1. a-In0.54Mg0.3Sn0.16O1.43: r2SCAN (remark: a learned potential made the glass) dielectric constant κ (static) 14.9
2. a-Se0.57Sb0.38Ge0.05: r2SCAN (remark: a learned potential made the glass) dielectric constant κ (static) 24.8
3. a-S0.64Ge0.19Te0.17: r2SCAN+rVV10 (remark: a learned potential made the glass) mass density 3.183 g/cm³, elastic modulus 13.4 GPa, average atomic coordination 2.42, bond length (mean) 2.293 Å, formation energy -0.111 eV/atom
4. amorphous Ge45Si8Se28S19: r2SCAN with HSE06's shift (remark: a learned potential made the glass; this method failed a lab check: Tauc gap, between like materials) theoretical Tauc band gap 0.722 eV
5. a-Zn0.62Ga0.22Hf0.16O1.27: r2SCAN+rVV10 (remark: a learned potential made the glass) mass density 6.267 g/cm³, elastic modulus 103 GPa, mean cation coordination number 4.56, bond length (mean) 1.988 Å, formation energy -2.10 eV/atom
6. a-B0.53C0.2Si0.2O0.07 (density 2.613 g/cm³): r2SCAN+rVV10 (remark: a learned potential made the glass) elastic modulus 284 GPa, bond length (mean) 1.808 Å, formation energy -0.0538 eV/atom, P -3.1 GPa
7. amorphous Hf56Si23Al21 oxide: r2SCAN+rVV10 (remark: a learned potential made the glass) mass density 6.733 g/cm³, elastic modulus 127 GPa, mean cation coordination number 5.45, bond length (mean) 1.971 Å, formation energy -3.43 eV/atom
8. amorphous C56H26B10N8 at 2.918 g/cm³: r2SCAN (remark: a learned potential made the glass) dielectric constant κ (static) 7.61